Calculated properties

With r2SCAN+rVV10 with HSE06 band edges, we obtain for Fd-3m La2Zr2O7(110) on Fm-3m CdF2(110) a valence-band edge of the film above that of the substrate of 1.64 eV and a conduction-band edge of the film above that of the substrate of 1.96 eV. Calculations on a hexagonal Ru7B3(11-20) contact on tetragonal ZnF2(100) with r2SCAN+rVV10 with HSE06 band edges (remark: this method failed a lab check: a barrier's change between two metals on one substrate) yield an n-type Schottky barrier height of 1.91 eV and a p-type Schottky barrier height of 4.24 eV. Calculations on rhombohedral RbHoO2(10-14) deposited on orthorhombic CsPbBr3(010) with r2SCAN+rVV10 yield a work of separation of 0.643 J m-2, a shortest interatomic distance across the interface of 2.23 Å and an interface dipole of -1.84 eV. With r2SCAN+rVV10, we obtain for the single-layer PtSe2/Sc(0001) interface (remark: the sheet didn't stay whole) an unrelaxed interfacial cleavage energy of 3.70 J m-2, an interfacial separation d_int of 1.96 Å, a work function Φ of the contact of 3.65 eV and a VL shift on addition of the two-dimensional layer of 1.44 eV. With r2SCAN+rVV10, we obtain for cubic ZrMo2(111) deposited on rhombohedral GaF3(01-12) (remark: this method failed a lab check: work of separation) a work of separation of 2.39 J m-2. Calculations on ZnS(001) covered by TiAl with DFT (r2SCAN) yield an areal energy density of the interface of -0.0491 J m-2. With r2SCAN+rVV10, we obtain for I41/amd Mo2N(001) on Fm-3m SrS(100) (remark: this method failed a lab check: work of separation) a work of separation of 1.07 J m-2. Calculations on YTaN2 [P6_3/mmc] (partner: Mg(0001)) with r2SCAN+rVV10 yield a work of adhesion to Mg(0001) (r2SCAN+rVV10) of 1.42 J m-2, a ratio of work of adhesion to work of cohesion for the interface with Mg(0001) (DFT, r2SCAN+rVV10) of 1.00 and a γ_int with Mg(0001) (r²SCAN+rVV10) of 2.14 J m-2. With DFT (r2SCAN), we obtain for boron in silver at 500 K a grain-boundary segregation free energy ΔG_seg of -0.392 eV, a minimum segregation energy of -0.742 eV and a ΔV per solute atom of 11.0 Å³. Calculations on cubic NaBr(110) deposited on α-Ge3N4(10-10) with r2SCAN+rVV10 yield a work of separation of 1.03 J m-2, a shortest interatomic distance across the interface of 2.30 Å and an interface dipole of -0.404 eV. With r2SCAN+rVV10, we obtain for Pm-3m RbCaF3(100) on P4/nmm LaCuOS(001) a work of separation of 0.622 J m-2, a shortest interatomic distance across the interface of 2.06 Å and an interface dipole of -1.55 eV. With r2SCAN+rVV10 with HSE06 band edges, we obtain for Fm-3m CaF2(110) on Pmc21 AlGaN2(100) [wurtzite (11-20)], fit 2 a valence-band edge of the film above that of the substrate of -4.95 eV and a conduction-band edge of the film above that of the substrate of 0.152 eV.